DFT results

At the ωB97M-V/C-PCM//B3LYP-D4 level, the cleavage of the Sn–O bond in the tin-oxo resist model cluster Sn(CH<sub>3</sub>)<sub>2</sub>(OH)-OSn(OH)<sub>2</sub>CH<sub>3</sub> by aqueous H<sub>3</sub>PO<sub>4</sub> (3 additional explicit H₂O, etchant at 1 mol L⁻¹, path starting with binding of the new group at the metal center) (remark: this method missed its lab check; includes the metal's uptake of water; the metal may hold too few waters; forms with a further bridge, which can be much lower, were left out) shows a Gibbs energy of the reactant complex relative to the separated reactants (25 °C) of -33.3 kJ/mol, a Gibbs energy of the first transition state relative to the separated reactants (Sn-O forms and Sn-O breaks, 25 °C) of -23.4 kJ/mol, a Gibbs energy of the intermediate relative to the separated reactants (with the bond whole and a new group other than water on the metal, 25 °C) of -44.8 kJ/mol and a Gibbs energy of the product complex relative to the separated reactants (25 °C) of -40.4 kJ/mol.